Calculated properties

PdNa3H4 [Pmn21, no. 31]
functional: DFT-r2SCAN
interband ε2 at 0.5 eV: 0.58
interband ε2 at 0.75 eV: 0.37
interband ε2 at 1 eV: 0.72
interband ε2 at 1.25 eV: 3.1
interband ε2 at 1.5 eV: 6.6
interband ε2 at 2 eV: 3.9

EuOsO4 [P-1]
functional: DFT-r2SCAN
total magnetic moment per atom: 1.00 μB/atom

ordered Ga0.875Al0.125As [F-43m, no. 216]
functional: DFT-r2SCAN
number of electrons in occupied 4s states per Ga atom: 1.1
barycentre of the filled part of the Ga 4s band referenced to the valence band edge Ev: -6.93 eV
number of electrons in occupied 4p states per Ga atom: 1.8
number of electrons in occupied 3p states per Al atom: 1.7
number of electrons in occupied 4s states per As atom: 1.4
barycentre of the filled part of the As 4s band referenced to the valence band edge Ev: -10.97 eV

Tl3La2NdTe6 [C2/m]
functional: r2SCAN+rVV10
energy separation between the two highest valence bands: 0.85 eV

ordered RaSe0.25S0.75 [Cmmm, no. 65]
functional: DFT-HSE06
calculated band-gap energy: 3.19 eV

Pt2RhGe4 [C2/m, no. 12]
functional: DFT-r2SCAN
mean atomic volume: 16.8 Å³ per atom

PdBa3As2 [Pnma, no. 62]
functional: r2SCAN+rVV10 shifted to the HSE06 gap
refractive index for 589 nm light polarised parallel to the a-axis: 3.93
refractive index at 589 nm for light polarized along b: 3.84
real part of the refractive index for E ∥ c at 589 nm: 3.97

Lu3Al2 [P42/mnm]
functional: DFT-r2SCAN
orbital-resolved DOS at EF for Lu 5d (eV⁻¹ per Lu atom): 0.75
orbital-resolved DOS at EF for Lu 4f (eV⁻¹ per Lu atom): 0.002
orbital-resolved DOS at EF for Al 3p (eV⁻¹ per Al atom): 0.22